DFT results

At the HSE level, the point defect v_B[0] in hexagonal BaLaPt8B2 (barium lanthanum platinum boride) (P6/mmm, no. 191) (36-atom simulation cell) shows a density of states within about 0.4 eV of the Fermi energy of 0.367 states/eV per atom.